DFT results

## silver zinc oxide AgZn₃O₄ [P4₂/mnm]
DFT (r2SCAN) results
calculated minimum direct band gap: 0.60 eV

## V₂OS₃ [C2/m]
r²SCAN+rVV10 results
site magnetic moment (max.): 1.08 Bohr magnetons
spontaneous magnetization: 0.23 T
unsigned degree of spin polarisation at EF: 98 %
energy of the lowest non-ferromagnetic order relative to the ferromagnetic state: 4 meV per magnetic atom

## gallium carbide Ga₈C [P2₁/c]
DFT (r2SCAN) results
D_calc: 5.59 g/cm^3
E_compound − E_competing phases: 52 meV/atom
cohesive energy (E_coh): 3.32 eV/atom
electronic DOS g(EF): 0.15 per eV per atom

## AlTi4Mo16Se12S20 [P-43m]
DFT (r2SCAN) results
modulus of rigidity: 36 GPa
elastic modulus (E): 95 GPa

## cadmium polonide [Pnnm]
DFT-PBEsol results
bulk modulus B: 23 GPa

## MgB₁₂H₉ [C2]
DFT (r2SCAN) results
formation enthalpy: -0.25 eV/atom

## Fe5Sn7 [I4mm]
DFT (r2SCAN) results
site magnetic moment (max.): 2.64 Bohr magnetons
spontaneous magnetization: 0.00 T
unsigned degree of spin polarisation at EF: 0.00 %
energy of the lowest non-ferromagnetic order relative to the ferromagnetic state: -10 meV per magnetic atom

## Mg-Mn-Ni compound MgMnNi₂ [Fm-3m]
DFT (r2SCAN) results
average volume per atom: 12.8 Å3/atom

## cobalt indium telluride CoIn₂Te₄ [P3m1]
r²SCAN+rVV10 results
D_calc: 6.01 g/cm^3
cohesive energy (E_coh): 3.14 eV/atom

## lutetium copper zinc arsenide LuCuZnAs₂ [P3m1]
hybrid DFT (HSE06) results
calculated minimum direct band gap: 1.29 eV

## CrAl3 [I4/mmm]
DFT (r2SCAN) results
modulus of rigidity: 89.7 GPa
elastic modulus (E): 208 GPa

## lutetium copper oxide Lu₅Cu₃O₁₂ [Pc]
r²SCAN+U results
formation enthalpy: -2.66 eV/atom